Calculated properties

Crystal & Case & Method & Remark & Result \\
\hline
t-Hf$_{0.5}$Zr$_{0.5}$O$_{2}$ (101) slab in vacuum (P42/nmc, 6 cation layers) & indexed on a 3.6 × 3.6 × 5.2 Å cell, Hf and Zr in alternate planes, bare, 1 Zn for Hf and 1 O vacancy per 45 Å² cell, dopants in the outermost cation layer & r²SCAN+rVV10 & not checked against measurements; the doped film is only metastable; the k-mesh can miss a band edge & ionisation energy (face near the dopants) 6.64 eV; ionisation energy (far face) 6.72 eV; electron affinity (face near the dopants) 2.86 eV; electron affinity (far face) 2.95 eV; calculated band gap (counting any surface states) 3.77 eV \\
free-standing (210) slab of antipolar orthorhombic (Pbca) Hf$_{0.5}$Zr$_{0.5}$O$_{2}$ with 8 cation layers & hkl relative to a 10.0 Å × 5.2 Å × 5.1 Å cell, alternating Hf and Zr cation planes, each surface covered with 6 H$_{2}$O per 73 Å² cell & r²SCAN+rVV10 & not checked against measurements; sensitive to the arrangement of H; the k-mesh can miss a band edge & ionisation energy (face with the higher vacuum level) 6.41 eV; ionisation energy (face with the lower vacuum level) 6.26 eV; electron affinity (face with the higher vacuum level) 1.84 eV; electron affinity (face with the lower vacuum level) 1.69 eV; calculated band gap (counting any surface states) 4.57 eV \\
free-standing ZrO$_{2}$ slab (parent phase: monoclinic P21/c, orientation: (001), cation layers: 6) & unpassivated slab, 2×1 in-plane supercell, 1 Al in place of Zr and 1 H interstitial per 54 Å², dopants in the outermost cation plane & r²SCAN+rVV10 & not checked against measurements; includes a lasting rearrangement of the host; the k-mesh can miss a band edge & ionisation energy (face near the dopants) 7.05 eV; ionisation energy (far face) 7.67 eV; electron affinity (face near the dopants) 3.20 eV; electron affinity (far face) 3.82 eV; calculated band gap (counting any surface states) 3.85 eV \\
free-standing (10-11) film of hexagonal La$_{2}$O$_{3}$, space group P-3m1, 6 cation layers thick & planes indexed in a 3.9 × 3.9 × 6.1 Å lattice, (2×1) surface mesh, loading of 3 H$_{2}$O/55 Å² on each face & one-shot HSE06 on r²SCAN+rVV10 orbitals and geometries & not checked against measurements; sensitive to the arrangement of H; the k-mesh can miss a band edge & ionisation energy (mean of both faces) 6.07 eV; electron affinity (mean of both faces) 0.90 eV; calculated band gap (counting any surface states) 5.18 eV \\
free-standing (101)-oriented anatase TiO$_{2}$ film (I41/amd, 6 cation layers thick) & 2×1 lateral cell (39 Å²), no adsorbates, 2 substitutional La at Ti sites and 1 V_O, dopants in the subsurface cation layer & r²SCAN+rVV10 & not checked against measurements; the k-mesh can miss a band edge & ionisation energy (face near the dopants) 7.37 eV; ionisation energy (far face) 7.71 eV; electron affinity (face near the dopants) 4.60 eV; electron affinity (far face) 4.93 eV; calculated band gap (counting any surface states) 2.78 eV \\
a free-standing (111) film of 5 cation layers cut from cubic (Fm-3m) HfO2 & with 2 × (O replaced by NH) on each face per 44 Å² cell & one-shot HSE06 on r²SCAN+rVV10 orbitals and geometries & not checked against measurements; the film left that phase as it relaxed, and what it became depends on the search; sensitive to the arrangement of H; the k-mesh can miss a band edge & ionisation energy (mean of both faces) 6.15 eV; electron affinity (mean of both faces) 1.08 eV; calculated band gap (counting any surface states) 5.07 eV \\
isolated slab of 6 cation layers cut parallel to the (100) plane of β-Ga$_{2}$O$_{3}$ (space group C2/m) & 1 substitutional Al on Ga sites per 35 Å² cell, cation layer 2, no adsorbates, 2×1 in-plane supercell, hkl relative to a 12.2 Å × 3.0 Å × 5.8 Å cell & r²SCAN+rVV10 & not checked against measurements; the k-mesh can miss a band edge & ionisation energy (face near the dopants) 7.35 eV; ionisation energy (far face) 7.35 eV; electron affinity (face near the dopants) 4.39 eV; electron affinity (far face) 4.39 eV; calculated band gap (counting any surface states) 2.96 eV \\
free-standing (100) slab of polar orthorhombic (Pca21) ZrO$_{2}$ with 6 cation layers & polar axis c, 1×2 cell, bare, doped with 1 Nb for Zr and 1 N for O per 51 Å² cell, dopants in the middle layers & one-shot HSE06 on r²SCAN+rVV10 orbitals and geometries & not checked against measurements; the doped film is only metastable; the k-mesh can miss a band edge & ionisation energy (face with the higher vacuum level) 8.25 eV; ionisation energy (face with the lower vacuum level) 8.18 eV; electron affinity (face with the higher vacuum level) 3.61 eV; electron affinity (face with the lower vacuum level) 3.54 eV; calculated band gap (counting any surface states) 4.64 eV \\
t-ZrO$_{2}$ (101) slab in vacuum (P42/nmc, 6 cation layers) & orientation referred to a 3.6 Å × 3.6 Å × 5.2 Å cell, uncovered faces, each 45 Å² cell containing 2 Lu in place of central-layer Zr plus 1 O vacancy & one-shot HSE06 on r²SCAN+rVV10 orbitals and geometries & not checked against measurements; the doped film is only metastable; the k-mesh can miss a band edge; 4f levels left out & ionisation energy (mean of both faces) 7.88 eV; electron affinity (mean of both faces) 2.33 eV; calculated band gap (counting any surface states) 5.55 eV \\
free-standing Hf$_{0.5}$Zr$_{0.5}$O$_{2}$ slab (parent phase: monoclinic P21/c, orientation: (111), cation layers: 6) & Hf and Zr in alternate planes, bare, doped with 1 Ge for Hf per 49 Å² cell, dopants in the second cation layer & r²SCAN+rVV10 & not checked against measurements; the k-mesh can miss a band edge & ionisation energy (face near the dopants) 7.12 eV; ionisation energy (far face) 7.00 eV; electron affinity (face near the dopants) 3.01 eV; electron affinity (far face) 2.89 eV; calculated band gap (counting any surface states) 4.11 eV \\
free-standing (010) slab of polar orthorhombic (Pca21) ZrO$_{2}$ with 6 cation layers & polar axis c, unpassivated 2×1 cell, 1 Ge replacing Zr in a 54 Å² cell, dopants in the surface layer of cations & one-shot HSE06 on r²SCAN+rVV10 orbitals and geometries & not checked against measurements; the k-mesh can miss a band edge & ionisation energy (face near the dopants) 8.57 eV; ionisation energy (far face) 8.76 eV; electron affinity (face near the dopants) 3.30 eV; electron affinity (far face) 3.49 eV; calculated band gap (counting any surface states) 5.27 eV \\
a free-standing (0001) film of 7 cation layers cut from wurtzite (P63mc) AlN & 2×2 cell, with 3 × (OH⁻ added on the positive face and H⁺ added on the negative face), doped with 1 Ga for Al per 33 Å² cell, dopants in the middle layers & r²SCAN+rVV10 & not checked against measurements; sensitive to the arrangement of H; the k-mesh can miss a band edge & ionisation energy (polarization's positive face) 5.38 eV; ionisation energy (polarization's negative face) 3.58 eV; electron affinity (polarization's positive face) 2.59 eV; electron affinity (polarization's negative face) 0.79 eV; calculated band gap (counting any surface states) 2.79 eV \\
free-standing (100) slab of polar orthorhombic (Pca21) HfO$_{2}$ with 6 cation layers & P ∥ c, bare 1×2 slab cell, 1 Mg-for-Hf substitution(s) and 1 O vacancy per 51 Å², dopants mid-film & one-shot HSE06 on r²SCAN+rVV10 orbitals and geometries & not checked against measurements; the doped film is only metastable; the k-mesh can miss a band edge & ionisation energy (face with the higher vacuum level) 8.45 eV; ionisation energy (face with the lower vacuum level) 8.22 eV; electron affinity (face with the higher vacuum level) 3.17 eV; electron affinity (face with the lower vacuum level) 2.94 eV; calculated band gap (counting any surface states) 5.27 eV \\
t-Hf$_{0.5}$Zr$_{0.5}$O$_{2}$ (101) slab in vacuum (P42/nmc, 6 cation layers) & indexed on a 3.6 × 3.6 × 5.2 Å cell, Hf and Zr in alternate planes, bare, 2 In for Hf and 1 O vacancy per 45 Å² cell, dopants in the outermost cation layer & r²SCAN+rVV10 & not checked against measurements; includes the doped film's leaving its phase; the k-mesh can miss a band edge & ionisation energy (face near the dopants) 7.06 eV; ionisation energy (far face) 5.22 eV; electron affinity (face near the dopants) 4.31 eV; electron affinity (far face) 2.47 eV; calculated band gap (counting any surface states) 2.76 eV \\
free-standing (001) slab of polar orthorhombic (Pca21) ZrO$_{2}$ with 6 cation layers & P along [001], 1×2 supercell, 2 each of OH⁻ on the (+) polar surface and H⁺ on the (−) polar surface, Zr-site doping with 2 Sm plus 1 O vacancy per 53 Å² supercell, Sm in cation layer 1 counted from the (+) surface & r²SCAN+rVV10 & not checked against measurements; includes a lasting rearrangement of the host; sensitive to the arrangement of H; the k-mesh can miss a band edge; 4f levels left out & ionisation energy (polarization's positive face) 6.28 eV; ionisation energy (polarization's negative face) 5.58 eV; electron affinity (polarization's positive face) 2.40 eV; electron affinity (polarization's negative face) 1.70 eV; calculated band gap (counting any surface states) 3.88 eV \\
a free-standing (011) film of 8 cation layers cut from polar orthorhombic (Pca21) ZrO2 & polar axis c, at -3% biaxial strain, bare & one-shot HSE06 on r²SCAN+rVV10 orbitals and geometries & this method missed its lab check; it may have no barrier to the lower form; only metastable; the k-mesh can miss a band edge & ionisation energy (from the bulk band edge, polarization's positive face) 7.23 eV; ionisation energy (from the bulk band edge, polarization's negative face) 8.51 eV \\